Computed values

| Formula | Space group | Functional | Formation energy per atom [eV/atom] |
|---|---|---|---|
| InAsSe | C2/m, monoclinic | r2SCAN+rVV10 | -0.39 |
| ScMg2Ag | Cmcm, orthorhombic | r2SCAN | -0.14 |
| Ba4SnS5 | I4 | r2SCAN+rVV10 | -2.04 |
| Zr2CoCuGe2 | P3m1, trigonal | r2SCAN+rVV10 | -0.67 |
| TlBi7Ge6O24 | R3, rhombohedral | r2SCANh | -1.53 |
| Rb3(SeH)Se | P21/c, monoclinic | r2SCAN+rVV10 | -1.01 |
| KLiMgSe2 | I-4m2, tetragonal | HSE06 | -1.41 |
| Ruddlesden-Popper Ba2ZrO4 | - | r2SCAN+rVV10 | -3.45 |
| In2GeS | I-42d, tetragonal | HSE06+D3 | -0.26 |
| ScMnSi | Pnma, orthorhombic | r2SCAN | -0.68 |
| Ho4Te3S4 | C2/m | r2SCAN+rVV10 | -1.99 |
| K2CeMnO4 | P2/m, monoclinic | r2SCAN+U | -2.48 |